Within GGA-PBEsol, the solute Si on the (111) surface of copper (Fm-3m) (Si adatom at an hcp hollow site on the terrace, unreconstructed vicinal (557) surface, A-type steps, terrace width 12.4 Å, one Si per 7.6 Å of step length) is found to have a z − z(unrelaxed terrace) of 1.66 Å and a nearest Si–Cu separation of 2.27 Å.